Computed values

hafnium silicate (HfSiO₄) in #141, silicon antisite on the hafnium site adjacent to a silicon antisite on the hafnium site, charge state -2 | DFT-r2SCAN (remark: such values missed their lab check) | initial-state O 1s BE shift vs. pristine bulk (one atom, 3.1 Å from defect center): -0.83 eV | initial-state O 1s BE shift vs. pristine bulk (one atom, 3.2 Å from defect center): 0.44 eV | initial-state O 1s BE shift vs. pristine bulk (one atom, 3.3 Å from defect center): -0.98 eV | initial-state O 1s core-level binding-energy shift relative to the perfect crystal (single atom 3.6 Å from the defect center, lower value of the 2 inequivalent sites at that distance): -1.65 eV | initial-state O 1s core-level shift (CLS, binding-energy scale) from pristine bulk for one atom in the shell 3.6 Å from the defect center, higher in value of the shell's 2 site classes: 0.57 eV | initial-state O 1s core-level binding-energy shift relative to the perfect crystal (single atom 3.8 Å from the defect center, lower value of the 2 inequivalent sites at that distance): -1.73 eV
decomposition of adsorbed CCHCHCO to adsorbed CHCHC and adsorbed CO on the Ir(100) surface | optB88-vdW//rev-vdW-DF2 (remark: not checked against measurements) | reaction energy E_rxn, non-interacting separate adsorbates: -0.70 eV
amorphous Nb₂O₅ network, reaction Nb-O + NH3 → Nb-NH2 + H-O of one molecule with one Nb-O bond, at the bond giving the lowest saddle point located | r²SCAN on r²SCAN+rVV10 geometries (remark: barely checked against measurements; a learned potential made the glass; probably about 0.2 eV too low, to judge by coupled cluster on molecules; the search is unsure in glasses with a metal) | activation energy relative to the molecule's lowest-energy state next to the bond: 1.20 eV
O-vacancy defect near the interface between GeO₂ and Ge(111), within a-GeO₂, 2.3 Å beyond interface 1, first shell of 2 Ge | DFT-HSE06 (remark: one site in one model; one charge is only metastable; this method missed its lab check) | energy of the +2/+1 charge transition level above the valence-band maximum of germanium: -0.47 eV | thermodynamic transition level (+2/+1), energy below the conduction band minimum of Ge: 1.13 eV | ε(+2/+1) − E_VBM, a-GeO₂: 2.90 eV | (+2/+1) charge transition level below the CBM of amorphous GeO₂: 2.29 eV | energy of the +2/0 charge transition level above the valence-band maximum of germanium: -0.69 eV | thermodynamic transition level (+2/0), energy below the conduction band minimum of Ge: 1.35 eV
bare CoSi2(111), ending in a Si-Co-Si trilayer, ordered monolayer of the thiol C4H10S (R-SH → RS* + ½ H2, R = butyl), grafting density 3.28 molecules/nm², 2 per simulation cell | r²SCAN+rVV10 on rev-vdW-DF2 geometries (remark: not checked against measurements) | ΔE_rxn per molecule (vs uncoated surface + gas, negative if favourable): -1.85 eV | work function of the unfunctionalized surface: 5.34 eV
surface reaction CH₃CH₂OH(ads) → CH₂CH₂OH(ads) + H(ads) on Rh(111) precovered with 1.9 ethylcyclopentadienyl groups per nm², supercell area of 1.57 nm² | rev-vdW-DF2 (remark: this method missed its lab check on clean surfaces' barriers) | Ea from the adsorbed reactant: 0.73 eV | reverse activation barrier from the separately adsorbed products: 0.75 eV
a-In-Zn-O (cation ratio In:Zn = 1:5), Zn atom (neighbours O at 1.93, 1.98, 2.00 and 2.06 Å; nearest metal Zn at 2.76 Å), non-defective cell, melt-quench realization 5 | HSE06 ΔSCF on r²SCAN geometries (remark: not checked against measurements; a learned potential made the glass) | Zn 2p chemical shift in binding energy, referenced to the average of all Zn sites in the defect-free film: -0.09 eV
alpha-alumina in #167, magnesium on the aluminum site adjacent to yttrium on the aluminum site, charge +2, spin 3/2, about C1 symmetry, nucleus: Mg with 5 O at 1.89 to 2.41 Å, part of the defect, 2.52 Å from the atom with the most spin | DFT-HSE06 (remark: the isotropic part lacks core polarization) | ²⁵Mg HFC principal component Aii (smallest in magnitude): 1.43 MHz | ²⁵Mg principal hyperfine coupling constant of intermediate magnitude: 1.58 MHz | largest-magnitude ²⁵Mg A-tensor eigenvalue: 1.63 MHz
In-doped Pbcn HfO₂ (6.25 cat.% In) with compensating O vacancies on 1.56% of O sites, lattice-matched to the polar phase's (001) plane under -2% biaxial strain, own minimum-energy orientation, cation disorder from a single Hf₃₀In₂O₆₃ SQS | DFT-PBEsol (remark: not checked against measurements) | shortest axis of the pseudocubic unit cell: 4.927 Å | second-longest pseudocubic lattice parameter: 5.126 Å | longest pseudocubic lattice parameter: 5.712 Å
Si-rich a-SiN:H with 13 at.% H (Si₅₂N₅₆H₁₆ model), reaction Si-Si + NH3 → Si-NH2 + H-Si of one molecule with one Si-Si bond, at one 2.37 Å bond picked as typical, with the attacked Si bonded to 2 N and 2 Si, and the leaving Si to 1 H, 2 N and 1 Si at angles of 100°, 114° and 119° to the bond | transition-state theory on r²SCAN+rVV10 (remark: not checked against measurements; the glass is a bond-switching model; other bonds change too; may be several orders of magnitude too high; the highest of 2 saddles; a higher saddle may lie on the way; no tunnelling or back reaction) | log10(k/s⁻¹) at 25 °C, with the molecule already next to the bond: -45.2 | reaction rate per bond at 25 °C in equilibrium with a gas reservoir at 1 bar (log10 of the value in s⁻¹): -45.2
aluminum (Al) in #225, S on an interstitial site at the 90° (edge) 1/2⟨110⟩ dislocation, b = 1/2⟨110⟩, line direction ⟨112⟩, slip plane (111), defect spacing of 9.8 Å along the line | r²SCAN on PBEsol geometries (remark: this method missed its lab check) | segregation energy to the dislocation, sign chosen so that positive means attraction: 2.22 eV
otherwise H-covered 2×1 surface of 3C-SiC(001), reaction CH3* + H* → CH2* + H2(g) (elimination from an adsorbed fragment; the group's H leaves with the other site's H) at the two atoms of one dimer (Si-CH3 and Si-H), 1.52 nm² supercell | ωB97M-V//r²SCAN+rVV10 (remark: not checked against measurements; a structure isn't fully relaxed; its electronic state is in doubt) | ΔE_rxn (separated products): 3.77 eV | desorption energy of the gas-phase product: 0.04 eV
amorphous In-Ga oxide (In:Ga = 1:5), Ga atom (bonded to 5 O; 3.99 Å from the defect) at interstitial H (charge +1; as a hydroxyl; nearest metals Ga at 2.3 Å, In at 2.4 Å, Ga at 2.5 Å, In at 2.7 Å and Ga at 2.8 Å) | HSE06 on r²SCAN geometries (remark: such values missed their lab check; a learned potential made the glass) | NQCC C_Q for Ga-71: 29.7 MHz
GaP in F-43m, Si on P's site at the Ga core of the 30° Shockley partial, Burgers vector 1/6⟨112⟩, line along ⟨110⟩, glide plane (111), core structure: glide set, with its core atoms paired along the line, one defect per 15.4 Å of line | dielectric-dependent r²SCAN hybrid on r²SCAN geometries (remark: the same calculation in r2SCAN missed its lab check in Si; includes the potential of a charged line, which depends on the cell) | binding energy to the dislocation in charge state -1 (positive = attractive): 0.14 eV
Ta3N5 in Cmcm, Ir on Ta's site, on the 8f site with 6 N neighbours at a mean 2.09 Å | DFT-HSE06 (remark: spin-orbit coupling matters here, and is left out; less sure for a partly filled d or f shell; a charge may not be stable; an unsure finite-size correction) | (+6/+5) defect level above the top of the valence band: 0.11 eV | (+6/+5) defect level below the bottom of the conduction band: 2.16 eV
amorphous Ta₅₀Si₂₀N₃₀ with one Ta atom replaced by P, mean of the per-site values | PBEsol on r²SCAN geometries (remark: not checked against measurements; a learned potential made the glass; some hops don't start from their lowest state; some hops differ from the host atom's; only 2 sites gave a value; sites were chosen for an easy hop of the host's atom) | solute–vacancy binding energy for an adjacent Ta vacancy (positive = attraction): 0.13 eV | excess activation energy of vacancy-mediated hopping over Ta's own (hop barrier difference less vacancy binding): -1.72 eV
β-gallium oxide in #12, antimony on the gallium site, Ga site type: 6 × O at mean 2.00 Å, spin polarization 0 μB at q = +2 and 1 μB at q = +1 | DFT-HSE06 (remark: one charge is never the lowest (negative U); such energies were too low in their lab check) | vertical photoionisation energy for electron release from charge state +1: 1.82 eV
a-In-Ga-O (cation ratio In:Ga = 1:2), O atom (of a hydroxyl; neighbours Ga at 1.95 Å (which has 5 O), In at 2.21 Å (5 O); H at 0.985 Å; 0.98 Å from the defect) at interstitial H (charge -1; as a hydroxyl; nearest metals Ga at 2.4 Å, Ga at 2.6 Å, In at 2.6 Å, Ga at 2.7 Å and In at 3.0 Å) | HSE06 ΔSCF on r²SCAN geometries (remark: a learned potential made the glass; metals trap two of the electrons, and in HSE06 such forms are almost never as stable as charge +1; without the cell's charged background, about 0.2 eV higher per unit of positive charge) | O 1s chemical shift in binding energy, referenced to the average of all O sites in the defect-free film: 0.65 eV
AlI₂ on Al-terminated D0₂₃-ZrAl₃(110) | r²SCAN+rVV10//rev-vdW-DF2 (remark: the same calculation in rev-vdW-DF2 missed its lab check; some starts fell apart, so it may be short-lived) | formation energy, ΔE_form, using solid Al, HI gas and H₂ gas as references: -3.69 eV
Cl–Si(100)(2×1) with one Si–Cl bond per dimer atom, C atom (in C2H2; bonded to H and C, and to Si of the surface) of reacted C2H2 (turned into C2H2Cl (with Cl from the slab, on Si)), adsorbate coverage of 0.85 per nm² | HSE06 ΔSCF on r²SCAN+rVV10 geometries (remark: not checked against measurements; other products may be lower) | ΔBE(C 1s) vs. C bonded to H and C in C₂H₂(g): -2.16 eV
tetragonal (P42/nmc) ZrO2 with La on 3.12% of the cation sites and V on 3.12% of the cation sites, stress-free, one quasi-random Zr30LaVO64 cell | DFT (LDA) (remark: not checked against measurements) | mean optical dielectric constant: 5.64
Br adsorbed on clean Pd(111), coverage 1.3 nm⁻², 0.79 nm² supercell | r²SCAN+rVV10 (remark: its electronic state is in doubt; r2SCAN+rVV10's magnetism here may be an artefact) | broken backbonds per supercell: 0
substitutional Ga on the Si site near the interface of Si₃N₄ on the polar faces of Al₀.₂₅Ga₀.₇₅N, 1.7 Å on the a-Si₃N₄ side of interface 1, Al₀.₂₅Ga₀.₇₅N(0001) metal face, site bonded to 4 N atoms | TASK (remark: one site in one model; one charge is only metastable; the glass itself may hold the carrier; involves a charge at which the stack's own anions bond to each other; the same calculation in HSE06 missed its lab check) | ε(+1/0) − E_VBM, Al₀.₂₅Ga₀.₇₅N: -0.39 eV
gaseous CoCp(CO)(N2), name: carbonyl(cyclopentadienyl)(dinitrogen)cobalt | r²SCAN-D4//ωB97X-D3(BJ) (remark: not checked against measurements; the double hybrid and the other functionals disagree; a ground state's spin is unsure; this method's vertical and adiabatic electronic energies are in an impossible order, so at least one is poor) | vertical electron affinity (VEA): 0.33 eV